First-principles data

## 4H-SiC, (Nᵢ–Nᵢ) defect complex, 4H polytype, charge +1, spin 1/2, about C1 symmetry
DD-PBE0 on HSE06 geometries results
remark: this charge is never the stable one
total spin population on the C atoms: 0.41 electrons
total spin population on the N atoms: 0.36 electrons
total spin population on the Si atoms: 0.22 electrons

## quartz (SiO₂) in P3₂21, no. 154, (C(O)–N(O)) defect complex, charge 0, spin 1/2, about C1 symmetry
DD-PBE0 on HSE06 geometries results
total spin population on the C atoms: 0.69 electrons
total spin population on the N atoms: 0.16 electrons
total spin population on the O atoms: 0.08 electrons
total spin population on the Si atoms: 0.06 electrons

## cubic C in Fd3̄m, no. 227, F(C), charge 0, spin 3/2, about C3v symmetry
HSE06 results
remark: a state with opposed spins is lower; not HSE06's ground state
total spin population on the C atoms: 2.81 electrons
total spin population on the F atoms: 0.20 electrons